ωB97M-V/SMD//B3LYP-D4 with no outer waters gives [Sn(C<sub>6</sub>H<sub>5</sub>N<sub>3</sub>)(OH)(H<sub>2</sub>O)<sub>2</sub>]⁺ dissolved in water (distorted seesaw, singlet, ligand bound by 1 ring N, protonated at ring N; ligand, in any protonation state: benzotriazole) a HOMO energy of -9.276 eV, a LUMO energy (may be a diffuse state) of 0.060 eV, a continuum solvation energy of -271.1 kJ/mol and a dipole moment (about the center of mass) of 5.77 D.
ωB97M-V/SMD//B3LYP-D4 with no outer waters gives aqueous [MoF6]⁻ (octahedral, doublet) a HOMO energy of -9.486 eV, a LUMO energy (may be a diffuse state) of -1.650 eV, a continuum solvation energy of -190.7 kJ/mol and a dipole moment (about the center of mass) of 0.00 D.
ωB97M-V/SMD//B3LYP-D4 with no outer waters predicts that [As(C<sub>4</sub>H<sub>4</sub>O<sub>6</sub>)(OH)]⁰(aq) (trigonal pyramidal, singlet, ligand bound by 1 alcohol O and 1 carboxyl O, protonated at alcohol O and carboxyl O; ligand, in any protonation state: L-tartrate) has a HOMO energy of -10.555 eV, a LUMO energy (may be a diffuse state) of 0.874 eV, a continuum solvation energy of -112.6 kJ/mol and a dipole moment of 4.59 D.
ωB97M-V/SMD//B3LYP-D4 with no outer waters gives [PtCl(OH)<sub>3</sub>(H<sub>2</sub>O)<sub>2</sub>]⁰(aq) (octahedral, singlet) a HOMO energy of -9.954 eV, a LUMO energy (may be a diffuse state) of -0.127 eV, a continuum solvation energy of -139.5 kJ/mol and a dipole moment of 6.73 D.
ωB97M-V/SMD//B3LYP-D4 with no outer waters predicts that aqueous [Cd(NO3)2(H2O)4] (pentagonal bipyramidal, singlet, ligand bound by 3 O; ligand, in any protonation state: nitrate) has a HOMO energy of -10.316 eV, a LUMO energy (may be a diffuse state) of 0.444 eV, a continuum solvation energy of -179.2 kJ/mol and a dipole moment of 5.69 D.
ωB97M-V/SMD//B3LYP-D4 with no outer waters predicts that [TaCl<sub>5</sub>(H<sub>2</sub>O)]⁰(aq) (octahedral, singlet) has a HOMO energy of -10.783 eV, a LUMO energy (may be a diffuse state) of -1.578 eV, a continuum solvation energy of -58.5 kJ/mol and a dipole moment of 7.29 D.
ωB97M-V/SMD//B3LYP-D4 with no outer waters predicts that the neutral complex [RuF4(H2O)2] in water (octahedral coordination, spin triplet) has a HOMO energy of -10.482 eV, a LUMO energy (may be a diffuse state) of -1.726 eV, a continuum solvation energy of -181.0 kJ/mol and a dipole moment of 13.46 D.
ωB97M-V/SMD//B3LYP-D4 with no outer waters predicts that [Fe(C<sub>3</sub>H<sub>4</sub>N<sub>2</sub>)(OH)(H<sub>2</sub>O)<sub>4</sub>]⁺ dissolved in water (octahedral, quintet, ligand bound by 1 ring N, protonated at ring N; ligand, in any protonation state: pyrazole) has a HOMO energy of -8.143 eV, a LUMO energy (may be a diffuse state) of 0.482 eV, a continuum solvation energy of -300.5 kJ/mol and a dipole moment (about the center of mass) of 7.58 D.
ωB97M-V/SMD//B3LYP-D4 with no outer waters predicts that aqueous [Zr(HPO4)(OH)2(H2O)3] (pentagonal bipyramidal, singlet, ligand bound by 2 phosphoryl O, protonated at phosphoryl O; ligand, in any protonation state: phosphate) has a HOMO energy of -10.446 eV, a LUMO energy (may be a diffuse state) of 0.505 eV, a continuum solvation energy of -328.6 kJ/mol and a dipole moment of 25.73 D.
ωB97M-V/SMD//B3LYP-D4 with no outer waters gives aqueous [Sn(C2H4O2)(OH)(H2O)2]⁺ (distorted seesaw, singlet, ligand bound by 1 carboxyl O, protonated at carboxyl O; ligand, in any protonation state: acetate) a HOMO energy of -9.893 eV, a LUMO energy (may be a diffuse state) of 0.540 eV, a continuum solvation energy of -317.1 kJ/mol and a dipole moment (about the center of mass) of 9.78 D.
ωB97M-V/SMD//B3LYP-D4 with no outer waters gives [Au(NO<sub>3</sub>)(H<sub>2</sub>O)<sub>3</sub>]²⁺ in aqueous solution (square planar, singlet, ligand bound by 1 O; ligand, in any protonation state: nitrate) a HOMO energy of -11.747 eV, a LUMO energy (may be a diffuse state) of -2.952 eV, a continuum solvation energy of -1089.4 kJ/mol and a dipole moment (about the center of mass) of 14.99 D.
ωB97M-V/SMD//B3LYP-D4 with no outer waters predicts that [CrCl<sub>3</sub>(H<sub>2</sub>O)<sub>3</sub>]⁰(aq) (octahedral, quartet) has a HOMO energy of -9.750 eV, a LUMO energy (may be a diffuse state) of -0.406 eV, a continuum solvation energy of -135.2 kJ/mol and a dipole moment of 9.68 D.
ωB97M-V/SMD//B3LYP-D4 with no outer waters gives [Cu(NH<sub>2</sub>OH)(H<sub>2</sub>O)<sub>3</sub>]⁺ dissolved in water (roughly seesaw, singlet, ligand bound by 1 amine N, protonated at O on N; ligand, in any protonation state: hydroxylamine) a HOMO energy of -8.624 eV, a LUMO energy (may be a diffuse state) of 0.515 eV, a continuum solvation energy of -278.6 kJ/mol and a dipole moment (about the center of mass) of 4.21 D.
ωB97M-V/SMD//B3LYP-D4 with no outer waters predicts that the C<sub>5</sub>HF<sub>6</sub>O<sub>2</sub>⁻ anion in water (singlet; ligand, in any protonation state: hexafluoroacetylacetonate) has a HOMO energy of -8.718 eV, a LUMO energy (may be a diffuse state) of 0.540 eV, a continuum solvation energy of -195.6 kJ/mol and a dipole moment (about the center of mass) of 7.58 D.
ωB97M-V/SMD//B3LYP-D4 with no outer waters predicts that aqueous [Zn(C2H7NO)2(H2O)2]²⁺ (octahedral, singlet, ligand bound by 2 alcohol OH and 2 amine N, protonated at coordinated alcohol O ×2; ligand, in any protonation state: ethanolamine) has a HOMO energy of -10.442 eV, a LUMO energy (may be a diffuse state) of 0.495 eV, a continuum solvation energy of -804.3 kJ/mol and a dipole moment (about the center of mass) of 0.70 D.
ωB97M-V/SMD//B3LYP-D4 with no outer waters predicts that [Fe(C<sub>2</sub>H<sub>6</sub>NO)(H<sub>2</sub>O)<sub>4</sub>]²⁺ in aqueous solution (octahedral, sextet, ligand bound by 1 alcohol O and 1 amine N; ligand, in any protonation state: ethanolamine) has a HOMO energy of -10.327 eV, a LUMO energy (may be a diffuse state) of -1.245 eV, a continuum solvation energy of -905.1 kJ/mol and a dipole moment (about the center of mass) of 11.09 D.